amorphous HfO2 with 6.7 OH/nm², tricarbonyl(trimethylenemethane)ruthenium adsorbed on a full inhibitor layer of butanethiol (bound by BuSH + OH* → C4H9S* + H2O; 3.3 per nm²), 1.19 nm² cell, gas at 10 Pa by transition-state theory on ωB97M-V//r2SCAN+rVV10 (remark: not checked against measurements; one patch of a glass that a learned potential made; with estimated vibrations) -> log10(equilibrium coverage) of the molecularly adsorbed species at 250 °C, as a fraction of sites and with reactions neglected -6.9
SiH2(NHtBu)2 adsorbed on bare Si(100), with buckled dimers (p(2×2)), coverage 0.42 per nm², reacted: split into SiC8H21N2 (on Si) and H (on Si), 1 Si-H bond opened by r2SCAN+rVV10 (remark: this method missed its lab check; other products may be lower) -> reactive adsorption energy from the gas (negative if exothermic) -3.39 eV
elementary step Zn(C2H5)Cl* + * → Zn(C2H5)* + Cl* on Mo(110) by RPBE//rev-vdW-DF2 (remark: no saddle, as the path falls straight to the products; a reactant or product has no intact minimum) -> highest energy on the proposed pathway, relative to the vapour-phase reactant -0.58 eV
amorphous WO3 with 4.1 OH per nm² (a model of tungsten's native oxide), reaction O-H* + Ru(acac)3 → O-Ru(acac)2* + Hacac (Ru(acac)3 = tris(acetylacetonato)ruthenium), 1.46 nm² cell, gas at 10 Pa by transition-state theory on HSE06-D3(BJ)//r2SCAN+rVV10 (remark: r2SCAN+rVV10 missed its lab check on sticking probabilities; a higher saddle may lie on the way; an unconfirmed saddle; one patch of a glass that a learned potential made) -> log10 of the site-normalized net reaction rate in s⁻¹ at 150 °C, with competing channels neglected 4.1, log10 of the site-normalized net reaction rate in s⁻¹ at 250 °C, with competing channels neglected 3.9, log10 of the site-normalized net reaction rate in s⁻¹ at 350 °C, with competing channels neglected 2.9, log10 of the site-normalized net reaction rate in s⁻¹ at 450 °C, with competing channels neglected 2.1
amorphous phase of InGaZnO4 (3 K/ps quench), Zn atom (neighbours O at 1.88, 1.91, 1.92 and 2.07 Å; nearest metal Zn at 2.89 Å; 2.64 Å from the defect) at an O vacancy (charge +1; the missing O was bonded to 1 In, 1 Ga and 2 Zn; nearest metals In at 1.7 Å, Ga at 2.0 Å, Zn at 2.3 Å, Zn at 2.6 Å and Ga at 3.5 Å) by HSE06 on r2SCAN geometries (remark: a learned potential made the glass; this form is never the stable one in HSE06) -> s-orbital spin population in the atom's PAW sphere -0.001 electrons, p-projected spin density integrated over the atomic PAW sphere -0.001 electrons, net spin of d character in the atom's projector augmented-wave sphere 0.004 electrons
Ne–Si pair (neutral atoms, isolated), lowest electronic state found, classical scattering by the repulsive part of the potential, by centre-of-mass energy by scalar-relativistic ωB97M-V (remark: not checked against measurements) -> transport cross section at 100 eV 2.20 Å², transport cross section at 300 eV 1.27 Å², transport cross section at 1000 eV 0.519 Å², transport cross section at 3000 eV 0.207 Å²
NiAl (nickel monoaluminide) in Pm-3m, Sn diffusion by exchange with a vacancy, on Al's site, paired with a vacancy of Al by optB86b-vdW on r2SCAN geometries (remark: the same calculation in r2SCAN missed its lab check; an upper bound) -> extrinsic diffusion activation energy (fixed vacancy concentration) 1.53 eV
a-GaZnO (Ga:Zn = 2:1), O atom (neighbours Zn at 1.87 Å (which has 5 O), Zn at 1.89 Å (4 O), Zn at 1.93 Å (4 O); 2.31 Å from the defect) at interstitial H (charge 0; as H on metal; nearest metals Zn at 1.8 Å, Zn at 1.9 Å, Zn at 2.8 Å, Zn at 3.1 Å and Ga at 3.3 Å) by r2SCAN (remark: a learned potential made the glass; this form is never the stable one in HSE06) -> isotropic component of the ¹⁷O hyperfine tensor -62.0 MHz, ¹⁷O hyperfine tensor eigenvalue closest to zero -26.0 MHz, principal ¹⁷O HFCC (middle in magnitude) -27.0 MHz, largest-magnitude ¹⁷O A-tensor principal component -131 MHz
benzaldehyde adsorbed on amorphous SiO2 with 4.1 Si-CH3 per nm², coverage 0.69 per nm², intact by ωB97M-V//r2SCAN+rVV10 (remark: not checked against measurements; one small patch, and a learned potential made the glass; at best metastable, as a reacted form is lower in r2SCAN+rVV10) -> adsorption energy, negative when adsorption is favourable -0.85 eV
gaseous Zr(OtBu), name: (tert-butoxo)zirconium by r2SCAN-D4//ωB97X-D3(BJ) -> quartet–doublet electronic energy gap (E_Q − E_D) 0.08 eV
ZrO2 (polar orthorhombic Pca2₁) doped with Ca on 3.12% of the cation sublattice and charge-balanced by vacancies on 1.56% of O sites, (001) film at -2% biaxial strain, one quasi-random Zr31CaO63 cell, uniform polarization reversal through the tetragonal structure by r2SCAN+rVV10 (remark: this method missed its lab check; real films switch at far lower fields) -> intrinsic coercive field for forward switching, from the steepest slope of the energy path 8.1 MV/cm, intrinsic E_c from the steepest slope of the path (backward) 6.3 MV/cm
silicon nitride wet-etch step in which water, aided by H3PO4, cleaves the Si-N bond of the model cluster Si(OH)2F-NHSiH3 in aqueous solution, 3 further explicit waters, etchant at 1 mol/L, an alternative to the lowest path found, associative path by ωB97M-V/C-PCM//B3LYP-D4 (remark: this method missed its lab check; ωB97M-V's Si-N barriers are far below those from measured etch rates) -> ΔG‡(25 °C, largest rise from reactants or any earlier minimum) 57.6 kJ/mol
W(110) (clean surface), ordered monolayer of the alcohol C8H18O (R-OH → RO* + ½ H2, R = octyl), 4.04 molecules per nm², 2 per cell by rev-vdW-DF2 (remark: this kind of calculation missed its lab check) -> monolayer thickness (top atom of the uncoated surface to top atom of the molecules, excluding H) 9.1 angstrom
4H-silicon carbide, pair made of a C vacancy defect and a Si vacancy defect (VC–VSi), 4H polytype, charge +1, spin 3/2, on the hexagonal site of C and the hexagonal site of Si, about C3v symmetry, nucleus: Si with 4 C at 1.88 to 1.89 Å, 4.61 Å from the atom with the most spin, mean of 3 alike by HSE06 (remark: a state with opposed spins is lower; not HSE06's ground state; the isotropic part lacks core polarization) -> ²⁹Si isotropic hyperfine coupling constant -1.88 MHz, ²⁹Si anisotropic HFCC A_aniso (A∥ = A_iso + 2A_aniso) -0.43 MHz
Na–Ca pair (neutral atoms, isolated), lowest electronic state found, the interaction energy over the bare nuclei's repulsion by scalar-relativistic r2SCAN (remark: not checked against measurements) -> screening function at r = 0.125 Å 0.434, screening function at r = 0.15 Å 0.381, screening function at r = 0.2 Å 0.294, screening function at r = 0.25 Å 0.230, screening function at r = 0.3 Å 0.186, screening function at r = 0.35 Å 0.155
wet-chemical oxidation of the Ge-Si bond in SiGe (Ge(SiH3)(OH)2-SiH3 cluster) by aqueous H2O2 containing H3O⁺, 3 further explicit waters, etchant at 1 mol/L, its parts already together, multistep oxidation by ωB97M-V/SMD//B3LYP-D4 (remark: this method missed its lab check; ωB97M-V's barriers for Ge and SiGe are far above those from measured etch rates) -> ΔG‡(25 °C, largest rise from reactants or any earlier minimum) 82.9 kJ/mol, log₁₀(k_TST/s⁻¹) per bond (25 °C, [preassociated etchant] = 1 M) -1.7
gas-phase protolysis WH2Cp2 + HCOOH → WH(HCOO)Cp2 + H2 by ωB97X-D3(BJ) -> S(products) − S(reactants) at 298 K and 1 bar -50.1 J/(mol K), zero-point vibrational energy contribution to the heat of reaction -18.5 kJ/mol
Nb(CH2)(CH3) adsorbed on Si-terminated NbSi2(10-12) by rev-vdW-DF2 -> sum of net atomic Bader charges over the adsorbate -0.31 e, adsorbate-induced work function change, one adsorbate per 1.53 nm² -0.25 eV, top harmonic vibrational frequency of the adsorbed species 3003 cm⁻¹
Si-O bond breaking by H2O in the water-solvated Si(OH)3-OSi(OH)3 cluster model of SiO2, 3 further explicit waters, in pure water, associative path by PBE0-D3(BJ)/SMD//B3LYP-D4 (remark: this method missed its lab check) -> ΔG_RC relative to isolated reactants (T = 25 °C) -7.2 kJ/mol, G_rel of the intermediate (adduct, 25 °C, separated reactants as reference) 72.5 kJ/mol, ΔG of the product complex vs. separated reactants (25 °C) 9.0 kJ/mol
reaction Ru(C2H5)Cp(CO)2* → Ru(C2H4)Cp(CO)2* + H* on Ru(0001) precovered with 7.5 NH per nm², 1.59 nm² cell by rev-vdW-DF2 -> C-H bond length in the transition state (breaking bond) 1.65 angstrom, absolute value of the transition-state imaginary frequency, frozen slab 947 cm⁻¹, Bader charge on the adsorbate in the transition state (net) -0.89 e, zero-point energy correction to the forward activation energy -0.11 eV
elementary step CH3CHCH* + * → CH3CCH* + H* on Rh(211) by r2SCAN+rVV10//rev-vdW-DF2 (remark: not checked against measurements; the slab's lower magnetic state isn't used) -> Δ_rE for separately adsorbed species -0.69 eV
the reaction Ni(EtCp)2(g) + 2 SiH3N(CH3)2(g) → NiSi2(s) + 2 cyclo[C(CCH2)CHCHCHCH](g) + 2 CH3NCH2(g) + 7 H2(g) by ωB97M-V with measured sublimation enthalpies and rev-vdW-DF2's formation energy of the solid (remark: this method missed its lab check) -> ΔH_298K for the reaction 6.68 eV
nitrogen vacancy near the Si3N4/Si(001) interface, 0.2 Å into the amorphous Si3N4 from interface 2, at a site bonded to 3 Si by HSE06 (remark: one site in one model; a nearby site is lower; a lower state of another sort isn't counted; this method missed its lab check; includes rebonding) -> ε_vert(0→+1) − E_V(Si) -0.12 eV, Franck-Condon shift in the final state of the 0 → +1 charge transition 0.76 eV, ΔQ = (Σ m_i ΔR_i²)^½ between charge states +1 and 0 7.1 amu^½ Å
ScCl/Al3Sc(111) adsorption system (Al/Sc-terminated, 13.8 Al/nm² preadsorbed), 1.16 nm² cell by rev-vdW-DF2 (remark: this method missed its lab check on clean surfaces) -> ΔE_f (vs. Sc(s), HCl(g), H2(g)) -1.88 eV, adsorption energy relative to that on the clean surface (positive = destabilized) 0.42 eV